Q: What does LAK give for ZrTiSe4 (P2/m, no. 10) (remark: doubtful: it includes the strain energy of another functional's geometry)?
A: The energy of mixing from TiSe2 and ZrSe2 in the P-3m1 structure is 17.60 meV/atom.